compound & space group & system & method & remark & result \\
\hline
MgRuGa & I4mm & (110) surface, 9.0 Å film & MS1 & doubtful: it includes the strain energy of another functional's geometry & specific surface energy 1.63 J m-2 \\
NaTl$_3$Br$_4$ & No. 65 & Te$_{Br}$ (next to 2 Na and 4 Tl), x_Te = 12.5% & hybrid DFT (HSE06) & - & calculated energy gap between occupied and unoccupied states 0.000 eV \\
AuIn$_8$ & No. 139 & - & MS-B86bl & - & calculated E$_{gap}$ 0.00 eV \\
Zr$_2$Ti$_2$VN$_5$ & No. 107 & neutral vanadium-on-Zr antisite (site 1 of 2), 50-site supercell & DFT (PBEsol) & - & density of electronic states g(E) within roughly 0.4 eV on either side of the Fermi level 0.511 states/eV per atom; M$_{tot}$ per cell 0.086 μB; maximum site-projected spin moment 0.910 μB \\